RPBE//rev-vdW-DF2 gives CHCO* dissociation into CH* and CO* on Ru(101̄5) an activation barrier from the adsorbed reactant of 0.25 eV.